| Compound | Symmetry | Theory | Remark | Bulk modulus [GPa] |
|---|---|---|---|---|
| cubic Sc6Ga2N | Fm-3m, #225 | HSE06 | - | 86 |
| tetragonal Ru8Ga | I4/mmm, #139 | MACE-MPA-0 (machine-learned potential) | - | 247 |
| tetragonal MgTaRh2 | P4/mmm, #123 | SevenNet-0 (machine-learned potential) | doubtful: it relaxed to a cell whose proportions differ from the given one's by over 8% | 113 |
| orthorhombic Pt10GaPb | Pmmm, #47 | r2SCAN | - | 226 |